Computed values

crystal	space group	system	functional	remark	result
TaSiBi	P4/nmm	-	DFT (LDA)	doubtful	electronic DOS in a window of about ±0.2 eV centered on the Fermi energy 0.287 states/eV per atom
PdAu	P-3m1	-	DFT (LDA)	-	electronic DOS in a window of about ±0.2 eV centered on the Fermi energy 1.067 states/eV per atom; Fermi-surface average of vF 3.346 10⁵ m/s
CdPdNiIn	F-43m	-	LAK	-	electronic DOS in a window of about ±0.2 eV centered on the Fermi energy 0.486 states/eV per atom; Fermi-surface average of vF 7.635 10⁵ m/s
AgCuAl	Ama2	-	r2SCAN+SOC	-	electronic DOS in a window of about ±0.2 eV centered on the Fermi energy 0.247 states/eV per atom
MgPd5	Cmmm	at 4.5 GPa	vdW-DF-cx	-	electronic DOS in a window of about ±0.2 eV centered on the Fermi energy 0.991 states/eV per atom
LaZn2HgSi	I4mm	-	DFT-r2SCAN	-	electronic DOS in a window of about ±0.2 eV centered on the Fermi energy 0.239 states/eV per atom
Ta3CuZn2	P4/mmm	-	DFT-HSE06	-	electronic DOS in a window of about ±0.2 eV centered on the Fermi energy 0.431 states/eV per atom; VRH shear modulus G 82.87 GPa; polycrystalline Young's modulus (Hill) 213.7 GPa; elastic tensor component C11 303.9 GPa; elastic tensor component C12 102.5 GPa; elastic tensor component C13 120.7 GPa
Sc3TiZn4	P4/mmm	-	WC	-	electronic DOS in a window of about ±0.2 eV centered on the Fermi energy 0.968 states/eV per atom